First-principles data

When Y5Ir4Sn in P4/mmm, tetragonal is calculated with r²SCAN, the magnetization is 0.004 T and the spin polarization at E_F is 7 %.
When NiMnTeS in R3m is calculated with r2SCAN+rVV10, the tellurium 5p occupation number per atom is 4.3, the tellurium 5p band centre (filled states only, Fermi level at zero) is -3.29 eV, the sulfur 3p occupation number per atom is 4.8 and the sulfur 3p band centre (filled states only, Fermi level at zero) is -3.74 eV.
When BaSr2Ag3 in P4/mmm is calculated with r²SCAN, the barium 5p occupation number per atom is 6.0, the barium 5p band centre (filled states only, Fermi level at zero) is -14.37 eV, the silver 4d occupation number per atom is 9.9 and the silver 4d band centre (filled states only, Fermi level at zero) is -4.91 eV.
We ran r²SCAN on Ti6C3O2 in C2/m, monoclinic and found that its elastic modulus c44 is 130 GPa, its elastic modulus c55 is 146 GPa, its elastic modulus c66 is 138 GPa, its elastic modulus c15 is -2.8 GPa, its elastic modulus c25 is 2.0 GPa and its elastic modulus c35 is -0.9 GPa.
We ran r²SCAN on SrIrAl in Pbcm and found that its CIE L* is 78, its a* coordinate in CIELAB color space is -3, its b* coordinate in CIELAB colour space is 1 and its CIELAB chroma C* is 3.
When Ag3CoCl2F6 in P-1, triclinic is calculated with r2SCAN+U, the electron density-of-states effective mass is 4.2 m_e, the effective density of states at the conduction band edge at room temperature is 2.1e+20 cm⁻³, the gap to the next-higher conduction band in the same spin channel is 0.02 eV, the hole effective mass is 3.1 m_e, the DOS effective mass m*_DOS (holes) is 4.4 m_e and the effective density of states at the valence band edge at room temperature is 2.3e+20 cm⁻³.
When SrIn4 in C2/m is calculated with r²SCAN, the D(E_F) is 0.32 per eV per atom.
When rutile manganese dioxide is calculated with r2SCAN+U, the average Bader charge of Mn is 2.07 e and the average Bader charge of O is -1.03 e.
We ran r2SCAN+rVV10 on La8GeBi3Te4 in R-3m, rhombohedral and found that its density of states at the Fermi level with spin-orbit coupling is 0.44 per eV per atom.
We ran r²SCAN on Fe2SiP in Pmc2_1, orthorhombic and found that its average Bader charge of Fe is 0.11 e, its average Bader charge of Si is 0.37 e and its average Bader charge of P is -0.59 e.
We ran r²SCAN on K3Li2AlF9 in P-3m1 and found that its CIE L* is 11, its a* coordinate in CIELAB color space is 0.00, its b* coordinate in CIELAB colour space is -6 and its CIELAB chroma C* is 6.
When Pt5AgZn6 in Cmmm, orthorhombic is calculated with r²SCAN, the absorptive part of the interband relative permittivity at 0.5 eV is 33, the absorptive part of the interband relative permittivity at 0.75 eV is 21, the absorptive part of the interband relative permittivity at 1 eV is 20, the absorptive part of the interband relative permittivity at 1.25 eV is 17, the absorptive part of the interband relative permittivity at 1.5 eV is 13 and the absorptive part of the interband relative permittivity at 2 eV is 11.
When CsMnAs in P4/nmm, tetragonal is calculated with r²SCAN, the mean-field ordering temperature is 987 K, the paramagnetic Curie temperature θ_p is -1710 K, the width of the magnon spectrum is 110 meV and the minimum spin-wave velocity is 9.7 km s⁻¹.
When Y2PtAgGa4 in Amm2 is calculated with r²SCAN, the ΔE_f is -0.8 eV atom⁻¹.
We ran r2SCAN+rVV10 on Ba3PdBi2 in Pnma, orthorhombic and found that its mean atoms-in-molecules (AIM) basin volume for Ba is 31.6 Å^3, its mean atoms-in-molecules (AIM) basin volume for Pd is 28.5 Å^3 and its mean atoms-in-molecules (AIM) basin volume for Bi is 50.3 Å^3.
We ran r²SCAN on Ba2AuGa3 in Fmmm, orthorhombic and found that its ΔE_f is -0.6 eV atom⁻¹.
We ran r²SCAN on RhCu8 in I4/mmm, tetragonal and found that its spectral reflectance R(λ) at 450 nm is 59 %, its spectral reflectance R(λ) at 550 nm is 63 %, its spectral reflectance R(λ) at 633 nm is 67 % and its spectral reflectance R(λ) at 650 nm is 68 %.
When LiLa4CoO8 in Cmmm, orthorhombic is calculated with HSE06, the theoretical band gap is 3.4 eV.
When ScHfRh in P4/nmm, tetragonal is calculated with r²SCAN, the ΔE_f is -0.7 eV atom⁻¹.
We ran r2SCAN+U on Cu2TaF8 in P-3m1 and found that its wavelength of the reflectance dip is 640 nm and its dip reflectivity R_dip is 4 %.
When Ba2GaNbO6 in R-3m, rhombohedral is calculated with r2SCAN shifted to the HSE06 gap, the photon energy hν at the 1 per micron onset of direct absorption is 4.94 eV, the theoretical onset–gap separation (E_onset − E_gap) is 0.31 eV, the photon energy hν at the 10 per micron onset of direct absorption is 5.30 eV, the direct contribution to the absorption coefficient at 589 nm is 0.00 per μm and the ideal solar cell efficiency η (thickness L = 0.5 μm, direct absorption) is 0.0 %.
We ran r²SCAN on ZrGaSb in Fdd2, orthorhombic and found that its maximum ρλ over the transport axes is 20.1 ×10⁻¹⁶ Ω m².
When RbTlB2Br8 in R-3, rhombohedral is calculated with r2SCAN+rVV10, the mean atoms-in-molecules (AIM) basin volume for Rb is 30.6 Å^3, the mean atoms-in-molecules (AIM) basin volume for Tl is 31.6 Å^3, the mean atoms-in-molecules (AIM) basin volume for B is 4.4 Å^3 and the mean atoms-in-molecules (AIM) basin volume for Br is 36.6 Å^3.
When C20H30Br2Th in Fmm2, orthorhombic is calculated with r2SCAN+rVV10, the ΔE(VB1–VB2) is 0.09 eV.